{"formula": "Cr segregated at the Σ5 (310)[001] symmetric tilt grain boundary in fcc Rh", "case": "one solute atom per 0.91 nm²", "xc": "RPBE", "remark": "the same calculation in r2SCAN missed its lab check", "min E_seg vs. substitutional solute in bulk Rh (E_seg < 0: segregation favored) [eV]": -0.10}